Simulation summary

crystal	system	method	remark	result
Si substituting for Al at the Σ5 (310)[001] symmetric tilt grain boundary in L12 Al3Sc	substituting on the most compressed Al site, one solute atom per 1.06 nm²	r2SCAN meta-GGA	not checked against measurements	E$_{seg}$ vs. substitutional solute in bulk Al$_3$Sc (E$_{seg}$ < 0: segregation favored) -0.55 eV
Si	B$_\text{Si}$–Sb$_\text{Si}$ center, lowest-energy configuration for each charge state	HSE06 hybrid DFT	-	P$_{min}$ (q = 0), lowest principal value of the elastic dipole tensor P$_{ij}$ (P > 0 for expansion) -4.2 eV; intermediate eigenvalue of the elastic dipole tensor in charge state 0 (positive for lattice expansion) -4.2 eV; largest eigenvalue of the defect force-dipole tensor at charge 0 (positive when the defect expands the lattice) -2.7 eV